First-principles data

## tetragonal PmTeCl (No. 129)
r2SCAN+rVV10 results
effective mass of holes in the a–b plane: 0.30 mₑ
hole effective mass along c: 2.4 mₑ

## rhombohedral AlBiBa2O6 (No. 166)
r2SCAN results
effective mass of holes in the a–b plane: 2.4 mₑ
hole effective mass along c: 5.2 mₑ